W-Pt compound WPt3 (space group #59) by r²SCAN → permittivity at 633 nm (ε1) 16, permittivity at 633 nm (ε2) 38
yttrium copper aluminum germanide Y3CuAl3Ge2 (space group #189) by r²SCAN → permittivity at 633 nm (ε1) 1.6, permittivity at 633 nm (ε2) 27
yttrium scandium molybdenum carbide YScMo2C3 (space group #8) by r²SCAN → permittivity at 633 nm (ε1) 5.8, permittivity at 633 nm (ε2) 15
RuRh2Pt (space group R-3m) by r²SCAN → permittivity at 633 nm (ε1) -34, permittivity at 633 nm (ε2) 33
scandium tin oxide Sc3SnO (space group #127) by r²SCAN → permittivity at 633 nm (ε1) 1.6, permittivity at 633 nm (ε2) 10
cobalt germanide Co8Ge (space group #139) by r²SCAN → permittivity at 633 nm (ε1) -13, permittivity at 633 nm (ε2) 24
ordered Cu4Se0.5S2.5 (space group #216) by r²SCAN → permittivity at 633 nm (ε1) 2.3, permittivity at 633 nm (ε2) 0.98
La2Ru2Ga (space group C2/c) by r²SCAN → permittivity at 633 nm (ε1) 5.8, permittivity at 633 nm (ε2) 28
titanium niobium aluminum boride Ti2NbAlB8 (space group #191) by r²SCAN → permittivity at 633 nm (ε1) 0.19, permittivity at 633 nm (ε2) 26
Ca-Ag-In compound Ca4Ag3In (space group #25) by r²SCAN → permittivity at 633 nm (ε1) -9.7, permittivity at 633 nm (ε2) 9.3
palladseite (Pd17Se15) by r²SCAN → permittivity at 633 nm (ε1) 4.7, permittivity at 633 nm (ε2) 16
Y-Pt-Zn compound YPtZn4 (space group #63) by r²SCAN → permittivity at 633 nm (ε1) -15, permittivity at 633 nm (ε2) 15
Sc4Ir3Ga (space group P4/mmm) by r²SCAN → permittivity at 633 nm (ε1) -5.8, permittivity at 633 nm (ε2) 11
MnFe4Ru (space group F-43m) by r²SCAN → permittivity at 633 nm (ε1) 3.6, permittivity at 633 nm (ε2) 27
Ca-Pt-Cu compound CaPt2Cu3 (space group #191) by r²SCAN → permittivity at 633 nm (ε1) -6.2, permittivity at 633 nm (ε2) 13
calcium ruthenium germanide CaRu4Ge6 (space group #121) by r²SCAN → permittivity at 633 nm (ε1) 12, permittivity at 633 nm (ε2) 13